Computed values

The band of the C-C stretch of CH3 bonded to C (mixed with the rock of CH3 bonded to C; N-C stretch of CH3 bonded to N; the higher in wavenumber of 2 such; one mode per cell) at the reacting site after the step (O)2Hf(NEtMe)2* + H2O → (O)2Hf(NEtMe)(OH)* + HNEtMe (earlier: Hf(NEtMe)4 binds at O-H and loses NEtMe as HNEtMe, then the grafted group loses NEtMe as HNEtMe to another O-H) on OH-terminated amorphous SiO2 (4.1 OH nm⁻²) (1.5 nm² cell) was studied in DFT (PBEsol) (remark: one small patch, and a learned potential made the glass; the product may have lower forms), where its avg. bond length (stretching bonds) equals 1.522 Å.